Simulation summary

We ran HSE06 on Cl6 Ra1 Sn1 (R-3, No. 148) and found that its B_0 is 16 GPa. When ordered GeSe0.75Te0.25 (Pm, No. 6) is calculated with rev-vdW-DF2, the average electron effective mass is 0.23 m₀. We ran PBEsol on potassium hexabromotellurate(IV) (I4/m, No. 87) (remark: doubtful) and found that its harmonic mean of the directional hole effective masses is 1.322 m₀. We ran r2SCAN on ordered RbTa0.75Nb0.25O3 (Im-3m, No. 229) and found that its average electron effective mass is 0.43 m₀. When LiSbF6 (Fm-3m) is calculated with PBEsol (remark: doubtful), the harmonic mean of the directional hole effective masses is 3.076 m₀. We ran LDA on a two-dimensional (2D) nanosheet of Re1 S3 Se1 W1 (ε_xx = +2%, other strain components zero, x ∥ shortest lattice vector) and found that its calculated VBM–CBM gap is 0.00 eV. When cadmium germanium diarsenide (P-4m2, No. 115) (in the unit cell of ZnGeAs2) is calculated with WC, the DOS within ~0.2 eV of E_F is 0.116 states/eV per atom. When Co5 Ir1 (P4/mmm, No. 123) is calculated with PBEsol (remark: doubtful), the magnetocrystalline anisotropy K per atom (K > 0 for an easy axis) is -0.189 meV/atom and the volumetric magnetocrystalline anisotropy K_mc (positive for easy axis, negative for easy plane) is -2.731 MJ/m³.